Relaxed structures from a DFT study of Ga on As's site near the interface of Al2O3 on cation-terminated In0.5Ga0.5As(001)

They can include metastable forms and reference structures, such as a clean host or a free molecule. Learned potentials proposed many of the starting structures, and made any amorphous part.

A periodic cell (Al58As47Ga29H2In28O98, charge +2), relaxed in r2SCAN:
262
Lattice="11.849 0 0 0 11.7451 0 0.4268 0.5867 31.418" pbc="T T T"
In 6.525 5.648 0.001
In 0.493 0.118 0.052
Ga 9.098 3.149 0.094
O 7.898 10.603 0.144
Ga 2.676 3.331 0.247
In 11.447 6.599 0.268
In 6.147 0.059 0.473
Ga 2.917 9.156 0.83
Ga 8.992 9.277 0.857
As 4.399 4.748 1.522
As 7.666 1.814 1.66
As 10.267 4.712 1.661
As 7.544 7.468 1.744
As 1.7 1.67 1.825
As 1.562 7.463 1.827
As 10.573 10.782 1.884
As 4.427 10.613 1.997
In 0.055 3.211 3.115
In 5.937 3.263 3.073
Ga 9.039 0.361 3.219
Ga 3.115 6.081 3.192
Ga 8.892 6.068 3.239
In 6.006 8.954 3.278
In 0.097 9.108 3.312
Ga 3.02 0.335 3.388
As 1.696 4.625 4.637
As 7.651 10.527 4.623
As 4.477 1.784 4.717
As 10.323 1.828 4.723
As 7.536 4.618 4.697
As 4.35 7.584 4.743
As 10.309 7.562 4.676
As 1.702 10.535 4.798
In 6.05 0.225 6.126
Ga 3.045 3.197 6.145
In 0.101 6.113 6.116
Ga 8.969 9.058 6.126
In 11.9 0.291 6.158
Ga 8.929 3.211 6.184
In 5.989 6.12 6.166
Ga 3.04 9.069 6.231
As 1.683 1.732 7.636
As 4.389 4.65 7.636
As 10.332 4.663 7.628
As 7.598 7.605 7.627
As 10.317 10.525 7.619
As 7.601 1.704 7.655
As 1.66 7.583 7.654
As 4.435 10.543 7.654
Ga 8.973 0.233 9.094
Ga 3.046 0.261 9.089
In 5.977 3.172 9.091
In 11.912 3.176 9.098
Ga 3.03 6.104 9.079
Ga 8.968 6.13 9.071
In 5.997 9.046 9.113
In 11.899 9.062 9.094
As 7.587 4.658 10.549
As 4.378 1.736 10.608
As 10.344 1.687 10.597
As 1.663 4.664 10.574
As 4.4 7.527 10.576
As 10.351 7.541 10.582
As 1.655 10.544 10.563
As 7.603 10.515 10.574
Ga 2.993 9.002 11.944
In 6.035 0.284 12.014
Ga 2.992 3.214 12.041
Ga 8.96 3.195 11.983
Ga 8.961 9.007 11.976
In 11.971 0.272 12.104
In 6.001 6.082 12.074
In 11.942 6.082 12.09
As 4.363 10.474 13.337
As 10.351 10.422 13.44
As 7.608 1.791 13.502
As 10.329 4.592 13.537
As 7.644 7.537 13.517
As 1.663 1.844 13.632
As 4.377 4.605 13.607
As 1.648 7.61 13.592
In 6.027 9.13 14.784
Ga 3.043 11.912 14.79
Ga 9.012 11.963 14.769
Ga 3.221 6.294 14.935
Ga 9.023 6.082 15.016
In 5.986 3.163 15.088
In 11.738 8.912 15.08
In 11.712 3.073 15.177
As 1.547 10.614 16.22
As 7.628 10.587 16.187
As 4.67 1.229 16.316
As 4.607 7.652 16.446
As 10.314 1.335 16.54
As 7.699 4.523 16.531
As 10.405 7.302 16.709
Ga 2.945 9.147 17.485
In 11.818 4.798 17.552
Ga 8.862 9.033 17.551
Ga 2.504 6.111 17.675
In 6.558 6.456 17.808
Ga 8.932 2.776 17.935
O 1.678 7.796 18.093
In 6.47 11.945 18.117
In 0.445 12.068 18.1
Ga 3.465 1.923 18.188
O 7.423 8.202 18.467
O 1.642 2.031 18.59
H 9.918 3.722 18.761
O 7.918 1.541 18.95
O 4.419 3.299 18.972
O 3.22 10.084 18.952
O 8.761 10.257 19.073
O 3.443 5.999 19.381
O 4.136 0.859 19.626
O 0.746 4.582 19.608
Al 0.894 8.265 19.582
O 11.315 9.251 19.71
O 5.925 10.523 19.713
Al 4.686 4.789 19.776
O 6.112 5.845 19.776
Al 7.302 9.381 19.813
O 11.708 11.691 20.036
Al 1.211 2.919 20.071
Al 10.179 10.685 20.129
Al 4.144 10.887 20.136
O 11.83 7.047 20.538
Al 4.451 2.293 20.729
Al 8.041 1.495 20.778
O 11.507 2.506 20.783
O 2.251 8.308 20.762
O 6.317 2.232 20.938
Al 3.132 6.833 20.927
O 9.607 0.535 21.109
O 2.645 2.951 21.095
Al 0.465 5.499 21.097
O 7.181 8.27 21.218
Al 6.24 6.738 21.349
O 4.782 4.065 21.395
Al 10.915 8.4 21.382
O 9.527 9.608 21.412
O 8.611 3.136 21.48
Al 11.467 0.864 21.663
O 3.262 10.611 21.74
O 2.14 5.633 21.808
Al 10.344 3.297 21.922
O 4.571 6.931 21.887
Al 6.808 3.709 21.952
O 7.392 11.949 21.951
O 10.976 4.946 22.129
O 4.365 1.146 22.208
Al 2.167 9.258 22.299
O 1.305 0.944 22.382
Al 3.071 4.129 22.433
O 6.964 5.474 22.357
O 0.344 9.123 22.434
O 9.86 7.425 22.456
Al 8.463 8.608 22.537
Al 6.039 1.079 22.683
Al 9.016 11.527 22.833
Al 2.893 12.037 22.858
O 10.889 11.469 23.027
O 11.067 2.335 23.217
O 6.564 2.716 23.389
Al 10.302 6.042 23.44
O 2.865 8.097 23.501
O 1.629 3.795 23.586
O 4.172 4.789 23.688
O 8.58 10.006 23.698
Al 1.116 2.083 23.793
Al 3.823 6.593 23.831
Al 11.861 10.264 23.79
O 8.882 1.224 23.947
O 7.625 7.731 23.855
O 1.862 10.38 23.959
Al 7.274 6.039 24.06
O 8.973 5.208 24.211
O 6.233 0.478 24.416
O 2.839 1.301 24.359
O 11.768 6.383 24.389
Al 7.382 1.803 24.646
Al 1.197 5.146 24.726
O 5.333 6.872 24.672
Al 10.361 1.717 24.903
Al 2.438 8.993 24.987
Al 8.21 8.973 25.127
O 12.138 1.483 25.223
Al 5.078 4.602 25.218
O 6.827 4.803 25.234
O 2.642 6.007 25.213
O 11.065 9.589 25.199
O 6.402 9.577 25.398
O 9.509 7.603 25.552
Al 8.584 4.178 25.7
Al 11.43 7.801 25.676
O 10.291 3.403 25.755
Al 3.726 1.455 25.898
Al 5.442 8.189 25.877
Al 6.122 11.24 25.895
O 4.675 3.007 25.952
O 7.881 2.565 26.091
O 1.284 8.35 26.126
O 3.759 8.783 26.108
O 9.784 0.533 26.266
O 1.083 4.332 26.297
O 4.605 11.806 26.558
O 8.636 9.74 26.703
Al 10.329 10.539 26.69
Al 0.772 1.078 26.841
O 4.565 5.364 26.846
Al 2.66 5.135 27.013
O 11.189 6.593 27.026
O 6.635 7.482 27.039
O 12.126 11.201 27.039
O 2.428 1.51 27.131
Al 11.459 3.701 27.088
Al 9.422 6.681 27.054
O 8.77 5.07 27.243
O 6.983 12.093 27.222
Al 8.504 1.303 27.385
Al 2.636 8.141 27.52
Al 4.895 3.677 27.726
O 11.578 2.101 27.857
O 1.959 6.501 27.941
Al 7.675 8.86 28.037
Al 5.647 6.347 28.076
O 3.147 3.843 28.196
O 10.861 9.471 28.197
O 4.219 7.6 28.3
O 6.307 4.632 28.431
Al 12.155 6.243 28.434
O 6.094 9.72 28.416
Al 5.449 12.134 28.378
O 4.946 2.116 28.473
O 8.855 2.695 28.541
O 8.903 7.486 28.466
O 2.003 9.555 28.628
Al 0.401 10.44 28.599
Al 8.051 4.242 28.711
O 11.797 4.53 28.677
Al 3.113 1.981 28.769
O 9.271 12.075 28.826
Al 10.592 1.444 29.227
O 3.744 11.928 29.162
Al 5.212 8.573 29.39
Al 10.031 8.499 29.461
O 8.474 9.525 29.519
O 6.188 7.113 29.712
O 11.478 7.215 29.668
Al 3.049 10.484 29.739
O 11.79 11.799 29.698
Al 8.113 11.181 29.801
O 6.549 12.036 29.843
O 1.743 2.165 29.915
Al 0.659 3.569 30.027
O 8.335 4.766 30.429
O 10.915 2.707 30.566
O 4.188 9.368 30.551
H 4.138 3.273 30.687
O 1.507 4.683 31.077
O 10.474 8.81 31.188
O 2.142 10.763 31.219

A periodic cell (Al58As47Ga29H2In28O98), relaxed in r2SCAN:
262
Lattice="11.849 0 0 0 11.7451 0 0.4268 0.5867 31.418" pbc="T T T"
In 6.524 5.65 0.013
In 0.494 0.119 0.069
Ga 9.095 3.147 0.092
O 7.883 10.598 0.147
Ga 2.685 3.324 0.255
In 11.435 6.604 0.273
In 6.136 0.062 0.475
Ga 2.914 9.159 0.84
Ga 8.981 9.275 0.862
As 4.398 4.744 1.518
As 7.66 1.814 1.653
As 10.26 4.71 1.657
As 7.538 7.466 1.748
As 1.701 1.671 1.83
As 1.555 7.463 1.821
As 10.566 10.776 1.881
As 4.423 10.614 2.003
In 0.049 3.209 3.12
In 5.931 3.259 3.082
Ga 9.031 0.357 3.219
Ga 3.102 6.07 3.19
Ga 8.884 6.064 3.245
In 5.998 8.95 3.289
In 0.087 9.102 3.319
Ga 3.01 0.328 3.4
As 1.688 4.62 4.632
As 7.645 10.525 4.614
As 4.47 1.777 4.715
As 10.315 1.824 4.71
As 7.527 4.615 4.696
As 4.336 7.569 4.727
As 10.301 7.554 4.673
As 1.69 10.527 4.798
In 6.041 0.215 6.134
In 0.087 6.101 6.126
Ga 8.955 9.051 6.129
In 11.886 0.289 6.165
Ga 3.035 3.188 6.153
Ga 8.925 3.202 6.184
In 5.966 6.107 6.175
Ga 3.026 9.044 6.23
As 1.67 1.726 7.627
As 7.597 1.697 7.639
As 4.373 4.636 7.638
As 10.32 4.651 7.623
As 1.648 7.564 7.65
As 7.572 7.603 7.609
As 4.427 10.511 7.629
As 10.303 10.52 7.605
Ga 3.034 0.224 9.068
Ga 8.96 0.226 9.101
In 5.98 3.162 9.094
In 11.912 3.18 9.116
Ga 3.002 6.076 9.104
Ga 8.936 6.12 9.063
In 5.976 9.028 9.133
In 11.887 9.056 9.09
As 4.396 1.67 10.545
As 7.565 4.664 10.543
As 10.299 7.558 10.536
As 1.652 10.519 10.541
As 10.329 1.681 10.579
As 1.649 4.645 10.6
As 4.377 7.511 10.57
As 7.585 10.51 10.57
In 6.018 0.255 12.049
Ga 3.051 3.135 12.003
Ga 8.948 3.198 11.985
Ga 2.949 8.956 11.974
Ga 8.932 9.004 11.998
In 11.953 0.243 12.077
In 5.954 6.059 12.101
In 11.88 6.131 12.064
As 4.353 10.427 13.35
As 10.338 10.43 13.438
As 1.675 1.776 13.542
As 7.603 1.782 13.495
As 4.327 4.572 13.548
As 10.311 4.597 13.502
As 7.605 7.533 13.517
As 1.635 7.551 13.574
Ga 9.067 0.278 14.802
Ga 3.021 11.883 14.781
Ga 2.418 5.528 14.946
In 5.927 9.025 14.869
In 5.967 3.198 15.043
Ga 9.004 6.071 14.998
In 11.775 8.916 15.038
In 0.258 3.46 15.096
As 7.613 10.592 16.129
As 4.657 1.251 16.299
As 4.394 7.416 16.309
As 1.568 10.601 16.262
As 10.436 1.614 16.37
As 7.649 4.566 16.534
As 10.39 7.333 16.66
Ga 8.828 9.028 17.489
Ga 3.018 9.094 17.469
In 11.862 4.888 17.653
Ga 2.446 6.111 17.719
In 6.408 6.533 17.739
Ga 8.949 2.835 17.894
In 0.354 0.439 17.99
O 1.677 7.825 18.121
In 6.506 11.957 18.061
Ga 3.458 1.916 18.185
O 7.392 8.215 18.436
O 1.647 2.043 18.622
H 9.832 3.75 18.845
O 7.962 1.543 18.912
O 4.417 3.289 18.997
O 3.355 9.982 18.959
O 8.783 10.227 19.054
O 3.452 6 19.429
O 4.107 0.856 19.64
Al 0.915 8.262 19.611
O 5.977 10.577 19.727
O 0.774 4.559 19.755
Al 4.703 4.796 19.771
O 6.121 5.857 19.762
O 11.323 9.222 19.755
Al 7.306 9.385 19.777
O 11.711 11.673 19.959
Al 1.234 2.906 20.119
Al 10.193 10.653 20.091
Al 4.183 10.885 20.123
O 11.871 7.047 20.606
Al 8.074 1.493 20.738
Al 4.467 2.297 20.713
O 11.521 2.466 20.819
O 2.271 8.319 20.797
O 6.342 2.222 20.921
Al 3.165 6.85 20.948
O 9.632 0.52 21.087
O 2.676 2.941 21.14
Al 0.512 5.508 21.183
O 7.202 8.279 21.203
Al 6.264 6.74 21.324
O 4.824 4.068 21.397
Al 10.934 8.407 21.408
O 9.547 9.633 21.438
O 8.636 3.126 21.482
Al 11.492 0.803 21.583
O 3.278 10.629 21.749
Al 10.367 3.287 21.936
Al 6.826 3.711 21.925
O 2.195 5.669 21.895
O 4.607 6.951 21.917
O 7.428 11.959 21.944
O 4.398 1.163 22.209
O 10.991 4.943 22.169
O 6.997 5.481 22.345
Al 2.188 9.276 22.317
O 1.305 0.937 22.371
Al 3.107 4.127 22.449
O 9.865 7.435 22.476
Al 8.466 8.62 22.529
O 0.362 9.131 22.465
Al 6.075 1.094 22.653
Al 9.045 11.518 22.803
Al 2.919 12.076 22.832
O 10.917 11.483 23.014
O 11.079 2.396 23.282
O 6.599 2.726 23.373
Al 10.314 6.045 23.447
O 2.89 8.118 23.523
O 1.646 3.796 23.596
O 4.2 4.794 23.695
O 8.587 10.013 23.703
Al 1.09 2.09 23.774
Al 3.837 6.599 23.8
Al 11.88 10.284 23.801
O 8.913 1.207 23.947
O 7.621 7.737 23.857
Al 7.304 6.035 24.044
O 1.869 10.388 23.991
O 8.99 5.216 24.23
O 2.847 1.32 24.345
O 6.254 0.489 24.402
O 11.779 6.393 24.402
Al 7.413 1.805 24.618
Al 1.209 5.147 24.723
O 5.321 6.864 24.698
Al 10.374 1.728 24.908
Al 2.448 9.004 25.004
Al 8.214 8.981 25.121
O 12.151 1.47 25.227
Al 5.087 4.655 25.23
O 6.84 4.823 25.241
O 2.655 6.001 25.218
O 11.073 9.604 25.208
O 6.401 9.587 25.403
O 9.514 7.616 25.557
Al 8.586 4.183 25.711
Al 11.437 7.81 25.678
O 10.29 3.405 25.789
Al 3.734 1.483 25.879
Al 5.442 8.196 25.877
Al 6.132 11.26 25.879
O 4.673 3.043 25.956
O 7.885 2.564 26.076
O 1.291 8.354 26.141
O 3.764 8.793 26.136
O 9.794 0.542 26.283
O 1.083 4.341 26.302
O 4.617 11.834 26.543
O 8.638 9.748 26.703
Al 10.333 10.546 26.689
Al 0.787 1.079 26.841
O 4.567 5.387 26.87
Al 2.663 5.144 27.009
O 11.189 6.603 27.032
O 2.44 1.522 27.124
Al 11.469 3.702 27.098
Al 9.423 6.691 27.054
O 6.627 7.499 27.054
O 12.139 11.204 27.052
O 6.992 12.095 27.224
O 8.762 5.085 27.25
Al 8.506 1.317 27.386
Al 2.64 8.144 27.533
Al 4.895 3.691 27.727
O 11.593 2.099 27.866
O 1.96 6.504 27.948
Al 7.672 8.873 28.034
Al 5.643 6.362 28.093
O 3.146 3.851 28.2
O 10.863 9.477 28.2
O 4.214 7.608 28.332
O 6.302 4.647 28.446
Al 12.156 6.247 28.436
O 6.093 9.733 28.427
Al 5.454 12.144 28.368
O 4.95 2.127 28.471
O 8.831 2.709 28.536
O 8.901 7.497 28.465
O 2.007 9.557 28.643
Al 0.406 10.438 28.606
Al 8.044 4.257 28.715
O 11.8 4.534 28.686
Al 3.118 1.989 28.765
O 9.273 12.092 28.841
Al 10.617 1.428 29.235
O 3.748 11.932 29.151
Al 5.218 8.586 29.404
Al 10.028 8.507 29.459
O 8.476 9.54 29.513
O 6.196 7.128 29.724
O 11.479 7.222 29.668
Al 3.057 10.494 29.746
O 11.796 11.79 29.71
Al 8.109 11.193 29.804
O 6.546 12.049 29.841
O 1.744 2.159 29.908
Al 0.666 3.566 30.03
O 8.337 4.777 30.431
O 10.919 2.703 30.563
O 4.196 9.384 30.562
H 4.131 3.25 30.687
O 1.518 4.676 31.077
O 10.464 8.812 31.187
O 2.148 10.772 31.223

A periodic cell (Al58As47Ga29H2In28O98, charge -2), relaxed in r2SCAN:
262
Lattice="11.849 0 0 0 11.7451 0 0.4268 0.5867 31.418" pbc="T T T"
In 0.452 0.137 0.068
Ga 9.172 3.148 0.069
O 7.903 10.633 0.145
In 11.387 6.602 0.335
Ga 2.659 3.508 0.391
In 6.151 0.087 0.468
Ga 2.889 9.175 0.88
Ga 8.93 9.271 0.941
As 7.597 1.926 1.624
As 4.167 5.092 1.593
As 10.183 4.745 1.712
As 7.379 7.568 1.74
As 1.628 1.735 1.827
As 1.437 7.567 1.894
As 10.492 10.864 1.882
As 4.386 10.686 2.004
In 5.809 3.502 2.888
In 11.836 3.265 3.141
Ga 8.919 0.435 3.193
Ga 8.754 6.203 3.209
Ga 2.857 6.113 3.314
In 5.968 9.039 3.326
In 11.85 9.233 3.335
Ga 2.964 0.426 3.381
As 4.427 1.94 4.639
As 10.222 1.885 4.708
As 7.433 4.697 4.653
As 4.228 7.672 4.736
As 10.213 7.66 4.672
As 7.561 10.646 4.666
As 1.51 4.678 4.761
As 1.646 10.626 4.808
In 5.95 0.375 6.088
In 11.818 0.375 6.143
Ga 2.974 3.269 6.133
Ga 8.83 3.292 6.144
In 5.885 6.203 6.124
Ga 8.877 9.151 6.117
In 11.801 6.216 6.158
Ga 2.975 9.143 6.237
As 1.607 1.82 7.612
As 7.522 1.791 7.64
As 4.311 4.726 7.624
As 10.218 4.736 7.622
As 1.581 7.648 7.65
As 7.51 7.677 7.593
As 4.37 10.647 7.612
As 10.241 10.6 7.607
Ga 2.975 0.346 9.03
Ga 8.873 6.207 9.043
Ga 8.896 0.314 9.071
In 5.903 3.253 9.07
In 11.838 3.27 9.072
Ga 2.951 6.17 9.075
In 5.927 9.142 9.065
In 11.813 9.118 9.07
As 7.53 4.727 10.497
As 4.341 7.626 10.521
As 1.591 10.63 10.457
As 4.331 1.767 10.556
As 10.268 1.766 10.558
As 1.594 4.719 10.572
As 10.251 7.616 10.556
As 7.533 10.588 10.555
Ga 2.925 9.134 11.85
Ga 8.877 3.27 11.948
In 5.97 0.339 12.021
In 11.897 0.3 12.009
Ga 2.961 3.224 11.994
In 5.986 6.184 11.984
Ga 8.879 9.082 11.982
In 11.857 6.17 12.066
As 4.317 10.512 13.332
As 4.396 4.675 13.411
As 1.593 7.791 13.415
As 10.28 10.521 13.417
As 1.605 1.789 13.516
As 7.551 1.852 13.494
As 10.233 4.643 13.483
As 7.569 7.606 13.512
Ga 2.996 6.232 14.693
Ga 8.947 0.285 14.803
In 5.873 9.085 14.845
Ga 2.957 11.914 14.785
In 5.929 3.292 15.024
Ga 8.992 6.159 15.004
In 11.682 8.991 15.021
In 11.688 3.095 15.051
Ga 1.461 4.84 15.86
As 7.541 10.597 16.166
As 4.605 1.329 16.271
As 4.406 7.518 16.332
As 1.531 10.591 16.285
As 10.275 1.476 16.525
As 7.647 4.581 16.526
As 10.426 7.343 16.655
Ga 2.864 8.976 17.528
Ga 8.821 9.013 17.473
In 6.39 6.493 17.748
Ga 8.89 2.857 17.987
In 0.382 0.424 18.055
In 6.418 11.975 18.085
Ga 3.455 1.936 18.204
In 1.871 5.604 18.221
O 1.573 7.746 18.236
O 7.351 8.205 18.404
O 1.658 2.037 18.683
O 7.907 1.5 18.941
O 4.417 3.292 19.049
H 9.669 3.714 19.014
O 3.251 9.967 18.962
O 8.79 10.171 19.09
O 4.135 0.832 19.627
O 3.479 5.976 19.597
Al 0.924 8.282 19.732
O 5.921 10.514 19.715
Al 4.734 4.785 19.85
O 6.141 5.856 19.794
Al 7.283 9.358 19.763
O 0.917 4.624 19.879
O 11.32 9.221 19.852
O 11.709 11.676 20.007
Al 10.19 10.651 20.137
Al 4.137 10.845 20.115
Al 1.25 2.925 20.163
Al 4.48 2.269 20.742
O 11.911 7.063 20.741
Al 8.073 1.459 20.762
O 11.527 2.494 20.815
O 6.348 2.183 20.945
O 2.31 8.317 20.88
O 9.64 0.519 21.11
Al 3.212 6.859 21.079
O 2.704 2.931 21.189
O 7.232 8.263 21.203
Al 0.556 5.527 21.319
Al 6.301 6.726 21.367
O 8.633 3.098 21.513
O 4.869 4.032 21.455
Al 10.94 8.425 21.496
O 9.551 9.67 21.523
Al 11.482 0.834 21.644
O 3.275 10.617 21.766
Al 10.365 3.287 21.948
O 7.429 11.892 21.931
Al 6.827 3.672 21.962
O 2.24 5.692 22.046
O 4.67 6.959 22.006
O 4.412 1.123 22.212
O 11.005 4.929 22.224
O 1.322 0.921 22.381
O 7.024 5.442 22.359
Al 2.204 9.276 22.393
Al 3.133 4.103 22.516
O 9.863 7.433 22.518
O 0.382 9.131 22.536
Al 8.455 8.606 22.564
Al 6.089 1.038 22.657
Al 9.051 11.446 22.81
Al 2.933 12.063 22.849
O 10.922 11.459 23.056
O 11.095 2.315 23.238
O 6.604 2.666 23.392
Al 10.329 6.05 23.498
O 1.644 3.772 23.626
O 2.915 8.113 23.585
O 4.223 4.767 23.75
Al 1.122 2.059 23.797
O 8.563 9.973 23.755
O 8.91 1.159 23.931
Al 3.834 6.571 23.881
O 7.603 7.688 23.861
Al 11.897 10.286 23.868
O 1.897 10.39 24.037
Al 7.347 5.979 24.056
O 9.016 5.157 24.207
O 2.874 1.329 24.345
O 11.811 6.371 24.427
O 6.262 12.164 24.388
Al 7.415 1.738 24.631
Al 1.229 5.119 24.773
O 5.304 6.809 24.799
Al 10.392 1.64 24.885
Al 2.469 9.007 25.064
O 12.17 1.379 25.209
O 6.878 4.775 25.244
Al 8.195 8.918 25.162
O 11.082 9.559 25.241
Al 5.12 4.667 25.288
O 2.673 5.967 25.277
O 6.387 9.52 25.424
O 9.532 7.545 25.54
O 10.337 3.33 25.735
Al 8.634 4.111 25.675
Al 11.467 7.782 25.715
Al 3.758 1.477 25.893
Al 6.117 11.197 25.87
O 4.713 3.023 25.974
Al 5.431 8.15 25.979
O 7.915 2.506 26.071
O 1.31 8.326 26.17
O 3.77 8.795 26.192
O 9.808 12.199 26.24
O 1.103 4.294 26.328
O 4.612 11.797 26.518
O 8.64 9.673 26.732
Al 10.331 10.482 26.737
Al 0.804 1.022 26.845
O 4.611 5.345 26.942
O 2.453 1.494 27.117
Al 11.473 3.651 27.101
Al 2.687 5.104 27.074
Al 9.453 6.65 27.067
O 11.221 6.591 27.065
O 6.678 7.44 27.068
O 12.154 11.148 27.069
O 8.861 5.012 27.188
O 6.992 12.038 27.189
Al 8.535 1.202 27.348
Al 2.649 8.109 27.588
O 11.61 2.046 27.839
Al 4.951 3.643 27.763
O 1.963 6.466 27.992
Al 7.665 8.798 28.082
O 3.187 3.8 28.22
Al 5.725 6.305 28.153
O 10.86 9.439 28.239
O 4.237 7.571 28.332
O 8.984 2.58 28.449
O 6.425 4.554 28.419
O 6.073 9.678 28.432
Al 5.464 12.075 28.375
O 4.969 2.066 28.478
Al 12.155 6.208 28.498
O 8.925 7.453 28.471
Al 8.197 4.147 28.64
Al 0.4 10.411 28.647
O 11.813 4.484 28.682
O 2 9.517 28.677
Al 3.134 1.946 28.772
O 9.288 11.979 28.792
O 3.758 11.875 29.131
Al 10.571 1.426 29.199
Al 5.226 8.522 29.458
Al 10.016 8.465 29.51
O 8.453 9.481 29.547
O 6.235 7.088 29.722
O 11.48 7.208 29.712
O 11.779 11.779 29.705
Al 3.058 10.459 29.772
Al 8.124 11.144 29.819
O 6.567 12.011 29.825
O 1.771 2.13 29.901
Al 0.689 3.529 30.043
O 8.776 4.703 30.175
O 10.974 2.627 30.574
O 4.18 9.342 30.594
H 4.093 3.392 30.819
O 1.463 4.704 31.069
O 10.421 8.805 31.238
O 2.143 10.795 31.228
In 7.062 5.928 31.409
